Crystal & Symmetry & Case & Method & Superconducting critical temperature T$_{c}$ with 0.05 added electrons per atom in r2SCAN [K] & Anisotropic T$_{c}$ at a doping of 0.05 electrons per atom (r2SCAN) [K] & r2SCAN electron-phonon coupling constant λ at a doping of 0.05 electrons per atom & Logarithmic average phonon frequency ω$_{log}$ at a doping of 0.05 electrons per atom in r2SCAN [meV] \\
\hline
NdDyBiO$_{4}$Cl & P4mm, tetragonal & carriers: electrons, per-atom: 0.05 & r2SCAN & 2.7 & 2.7 & 0.56 & 16.2 \\
c-Zr$_{3}$N$_{4}$ & I-43d, cubic & carriers: electrons, per-atom: 0.05 & r2SCAN & 5.3 & 5.2 & 0.59 & 23.7 \\